First-principles data

Formula, Space group, System, Method, Remark, Result, experiment
MgCd5Se6, #146, -, r2SCAN, -, lattice constant a 7.481 Å; lattice constant c 21.13 Å; density 5.157 g/cm³; mean distance to the nearest neighbour 2.622 Å, -
V3InO7, P21/m, -, PBE+U, -, formation energy -2.30 eV per atom, -
YB6, #221, "ε_[111] = +1%, uniaxial", r2SCAN, -, lattice constant a 4.093 Å; density 3.724 g/cm³; mean distance to the nearest neighbour 1.823 Å; shortest distance from B to its first shell of neighbours 1.628 Å; longest distance from B to its first shell of neighbours 1.744 Å; mean transverse strain -0.394 %, "unstrained YB6 (CaB6 type, Pm-3m): a = 4.08 Å; unstrained YB6 (cubic, Pm-3m): density 3.72 g/cm³"
ZrNb2SiC4, #156, -, MACE-MPA-0 (machine-learned potential), without LO-TO splitting, highest zone-center phonon frequency 651 cm⁻¹, -